DFT results

When the reaction [C4H9S]* + AlHMe2 → Me* + [C4H9S]AlHMe (AlHMe2 = hydridodimethylaluminium) at a full inhibitor layer of butanethiol (bound by BuSH → C4H9S* + ½ H2; 5.6 per nm²) on TiN(100) (clean surface) (1.78 nm² surface unit cell, gas-phase pressure of 10 Pa) is calculated with transition-state theory on r2SCAN+rVV10 (remark: not checked against measurements; from a constrained structure, not a true saddle; other bonds change too; the reference layer relaxed to a lower form; the top may be a constrained point on the way into the layer; with estimated vibrations), the log10 of the reaction probability per collision (250 °C) is -13.4.